With r2SCAN, we obtain for an O atom (bonded to 2 In and 2 Ga; 3.66 Å from the defect) at an O vacancy (charge +2; the missing O was bonded to 3 Ga; nearest metals Ga at 2.0 Å, Ga at 2.1 Å, Ga at 2.5 Å, In at 3.0 Å and Ga at 3.3 Å) in amorphous In-Ga-O with In:Ga = 1:5 (remark: such values missed their lab check; a learned potential made the glass) a ¹⁷O quadrupolar coupling constant C_Q of 1.90 MHz and an asymmetry parameter η of the electric field gradient tensor of 0.66. Calculations on an O atom (bonded to 2 Ga and 2 Zn; 3.11 Å from the defect) at an O vacancy (charge +2; the missing O was bonded to 3 Ga; nearest metals Ga at 2.5 Å, Ga at 2.6 Å, Ga at 2.8 Å, Zn at 3.5 Å and Ga at 3.6 Å) in non-crystalline In–Ga–Zn oxide with [In]:[Ga]:[Zn] = 1:2:1 with LAK on r2SCAN geometries (remark: such values missed their lab check; a learned potential made the glass; includes a lasting rearrangement of the glass) yield a ¹⁷O quadrupolar coupling constant C_Q of 2.63 MHz.